First-principles data

Compound, Symmetry, Method, Result
Mo4VTa3, #123, r2SCAN, Ta 5d orbital occupancy per atom 3.9; Ta 5d-band center vs. EF (occupied states) -2.11 eV; V 3d orbital occupancy per atom 3.8; V 3d-band center vs. EF (occupied states) -1.43 eV; Mo 4d orbital occupancy per atom 5.3; Mo 4d-band center vs. EF (occupied states) -2.00 eV
Sr8AsP3Cl4, #166, r²SCAN+rVV10, As 4s orbital occupancy per atom 1.7; As 4s-band center vs. VBM (occupied states) -8.73 eV; As 4p orbital occupancy per atom 5.0; As 4p-band center vs. VBM (occupied states) -0.59 eV; P 3p orbital occupancy per atom 5.0; P 3p-band center vs. VBM (occupied states) -0.67 eV